Simulation summary

crystal & space group & case & functional & remark & result \\
\hline
Cu & #225 & substitutional Mn-Ru pair (both on Cu sites), 108-site supercell, pair separation 2.50 Å, lattice-site separation 2.53 Å, 4 common host neighbors & DFT-r2SCAN & this method missed its lab check on indium's pairs in Cu and Ag & Eb (positive if bound) 0.209 eV \\
sublimation 1/2 Hf2(C8H14NO2)2(OiPr)6(s) → HfC17H35NO5(g) (C8H14NO2 has SMILES COCCN=C(C)C=C(C)[O-]) & - & molecular solid, space group P-1, 1 formula unit in the primitive cell, assumed isostructural with the zirconium analog & rev-vdW-DF2 & this method missed its lab check on differences between like compounds; probably too high, as the crystal has no thermal expansion or disorder & entropy of sublimation at 298 K and 1 bar 314 J/(mol K) \\